When ordered Ga₀.₆₂₅Al₀.₃₇₅As (R3m, no. 160) (R3m chemical order, 12% hetero-pairs) is calculated with PBEsol, the relative energy vs. the R3m ordering with 38% heteroatomic pairs is -1.564 meV per atom.